First-principles data

Q: What does r²SCAN+rVV10 with HSE06 band edges give for Siᵢ in romarchite (SnO) (optimal growth conditions for doping, Si at -3.29 eV on a chemical-potential scale where the pure element is 0) (remark: an unsure finite-size correction; a lower state may be missing; not checked against measurements)?
A: The formation energy with Fermi level at valence band top (charge +1) is 4.67 eV and the formation energy with Fermi level in mid gap is 4.80 eV.